Simulation summary

crystal	space group	case	method	a_iso(¹⁷O) [MHz]	A_dip(¹⁷O) (A∥ = A_iso + 2A_dip) [MHz]	e²qQ/h for ¹⁷O [MHz]	local spin population from Voronoi analysis [electrons]
wurtzite ZnO	P63mc	Cu on Zn's site next to a vacancy of Zn, charge -2, spin 1/2, about Cs symmetry, nucleus: O with 1 Cu at 1.82 Å and 2 Zn at 1.88 Å, 1.82 Å from the atom with the most spin	PBEsol on HSE06 geometries	-13.6	-29.0	3.70	0.187